Computed values

BaWN3 (space group P21/c) by G0W0 with spin-orbit coupling -> calculated energy band gap 2.3 eV
CsIn5S8 (space group C2/m) by AMSET without the carriers' screening of phonons (r2SCAN's bands fitted to HSE06's, with spin-orbit coupling) -> AMSET electron drift mobility at T = 900 K 11 cm2/V·s, AMSET power factor at 900 K and optimal electron doping 4.1 μW/(cm K²), n-type Seebeck coefficient S (10¹⁹ cm⁻³, 900 K, AMSET) -328 uV/K, ZT at optimal n-type doping (T = 900 K, assumed κL) 0.27, second-best-axis μn at 900 K computed with AMSET 13 cm2/V·s, polar optical phonon scattering rate of electrons in the pure crystal at 900 K 377.4 per ps
Sc2Ni3Be (space group R-3m), spin-orbit: if heavy by anisotropic Eliashberg theory in r2SCAN -> anisotropic Eliashberg Tc with the r2SCAN functional (incl. SOC correction, if any) 0.1 K
Sn2Sb2Se5 (space group P-3m1) by HSE06 hybrid DFT -> calculated energy band gap 0.4 eV